First-principles data

When Mg12Ni5Ti2O21 (C2) is calculated with r2SCAN meta-GGA, the bulk modulus is 167 GPa.

When KAuIn2S4 (P-3m1) is calculated with r2SCAN+rVV10, the bulk modulus is 58 GPa.

When Ag2MgSn2Cl8 (P-1) is calculated with r2SCAN+rVV10, the bulk modulus is 26 GPa.

When Na2HfTeO6 (P2_1/c) is calculated with r2SCAN meta-GGA, the bulk modulus is 135 GPa.

We ran r2SCAN meta-GGA on Co21Cu6Al23Si4 (P-43m) and found that its bulk modulus is 162 GPa.

We ran r2SCAN+rVV10 on Hg2Mo3Br8 (P-1) and found that its bulk modulus is 17 GPa.

We ran r2SCAN meta-GGA on Zn2AlO3F (P41) and found that its bulk modulus is 159 GPa.

We ran r2SCAN meta-GGA on Lu3ScCr6O24 (C2) and found that its bulk modulus is 78 GPa.

We ran r2SCAN meta-GGA on CsLuAu2Sb2 (P63/mmc) and found that its bulk modulus is 44 GPa.

When Hf4Zr3SbO16 (P1) is calculated with r2SCAN meta-GGA, the bulk modulus is 173 GPa.

We ran r2SCAN+U+rVV10 on Ni(HNO3)(NO3)2 (Cc) and found that its bulk modulus is 22 GPa.

When SrSi2S5 (R-3c) is calculated with r2SCAN meta-GGA, the bulk modulus is 37 GPa.

When Be2Ga2Al4O11 (C2/c) is calculated with DFT (PBEsol), the bulk modulus is 185 GPa.

When Ba2O (P4/nmm) is calculated with r2SCAN+rVV10, the bulk modulus is 19 GPa.

When Ni4BiSb3 (P-6m2) is calculated with r2SCAN meta-GGA, the bulk modulus is 118 GPa.

When Ni19FeO20 (C2/c) is calculated with r2SCAN+U, the bulk modulus is 211 GPa.